Calculated properties

When Co2Pd2Pt (I4/mmm) (transition: Curie) is calculated with r2SCAN disordered spins, the mean-field Curie temperature from disordered spins is 1012 K.